Within r2SCAN, monoclinic MgTi3Ta2C6 in C2/m, monoclinic is found to have an enthalpy of formation of -0.66 eV per atom. GaSn3I5Cl4 in P-3 was studied in r2SCAN, where its mass per unit volume equals 3.93 g/cm^3, its E_compound − E_competing phases equals 43 meV/atom and its atomisation energy per atom equals 2.67 eV per atom. Within r2SCAN, hexagonal rubidium fluoride (RbF) in P63/mmc, hexagonal is found to have a mass per unit volume of 3.18 g/cm^3, an E_compound − E_competing phases of 57 meV/atom and an atomisation energy per atom of 3.63 eV per atom. Measurements on RbF (Fm-3m) find a cohesive energy of 169.8 kcal/mol. Measurements on RbF (NaCl structure, Fm-3m) find a density of 3.844 g/cm³ (298 K, X-ray density, X-ray diffraction). trigonal Na5InC12(BH4)2 in P3m1, trigonal was studied in r2SCAN+rVV10, where its mass per unit volume equals 2.16 g/cm^3, its E_compound − E_competing phases equals 43 meV/atom, its atomisation energy per atom equals 4.88 eV per atom and its DOS at the Fermi level equals 0.17 per eV per atom. Within RPBE, the (11-20) surface of Te2Se in P63mc is found to have a RPBE-calculated hydrogen adsorption energy ΔE_H* of 0.37 eV. Within r2SCAN+rVV10, the (10-14) surface of Li2BaMg2GeTe2 in R-3m is found to have an IP of 3.35 eV. Hf3ZrAsN4Te in P3m1 was studied in r2SCAN, where its V/N equals 15.8 Å^3/atom. Sc3BO2 in P63/mmc was studied in r2SCAN, where its mass per unit volume equals 4.00 g/cm^3, its E_compound − E_competing phases equals 255 meV/atom, its atomisation energy per atom equals 6.11 eV per atom and its DOS at the Fermi level equals 0.49 per eV per atom. trigonal Hg2Zr12N11 in P-3m1, trigonal was studied in r2SCAN, where its enthalpy of formation equals -1.73 eV per atom. orthorhombic zinc diselenite (ZnSe2O5) in Pbcn, orthorhombic (temperature: 300, carriers: holes, doping: 19) was studied in r2SCAN, where its best-to-worst-axis S²σ ratio at room temperature from AMSET, at the hole concentration that maximises the best-axis S²σ equals 4.1, its maximum p-type thermoelectric figure of merit at room temperature (assumed κ_L) equals 0.15, its DP constant for holes equals 1.4 eV and its optical dielectric constant (AMSET input) equals 3.9. Within HSE06, AlTaO4 in P-421m is found to have a computed E_g (direct) of 4.37 eV. The (100) surface of Zn3AsTe2 in Cmc21 was studied in r2SCAN, where its work function Φ equals 5.63 eV. Within r2SCAN+rVV10, against HSE06's band edges, P on S's site in Mg18GeSe6S13 in P1 is found to have a depth of the defect's deepest level from the nearer band edge of 0.79 eV and an acceptor transition level of the dopant relative to the valence-band maximum of 0.79 eV. Within HSE06, monoclinic AlTiO2(AsO4) in C2, monoclinic is found to have a total magnetic moment per atom of 0.00 Bohr magnetons per atom. Within r2SCAN, orthorhombic Fe5Ga in Cmmm, orthorhombic is found to have an enthalpy of formation of -0.07 eV per atom. triclinic GdIn11Ge6Te35Se in P1, triclinic was studied in HSE06, where its computed bandgap energy equals 0.97 eV. Within r2SCAN, the monoclinic Ca2PbSnSi2O10 (010) surface in P21, monoclinic is found to have a surface formation energy of 0.73 J/m2. Within r2SCAN, tetragonal CuAgAu2 in P4/mmm, tetragonal is found to have a total magnetic moment per atom of 0.00 Bohr magnetons per atom. orthorhombic LaAl4 in Imma, orthorhombic was studied in r2SCAN, where its rigidity modulus equals 50 GPa and its modulus of elasticity in tension equals 122 GPa. rhombohedral HfMo6S14Br6Cl6 in R-3m, rhombohedral was studied in r2SCAN+D4, where its bulk elastic modulus equals 23 GPa. Within r2SCAN, In4S3 in Pnnm is found to have a V/N of 26.1 Å^3/atom. Within r2SCAN, the tetragonal Ag2ZnTiS4 (001) surface in I-4, tetragonal is found to have a surface formation energy of 0.51 J/m2. monoclinic CaLa2PdO6 in P21/c, monoclinic was studied in r2SCAN, where its bulk elastic modulus equals 147 GPa. monoclinic CuIn15WSi7O40 in Pm, monoclinic was studied in r2SCANh, where its total magnetic moment per atom equals 0.00 Bohr magnetons per atom.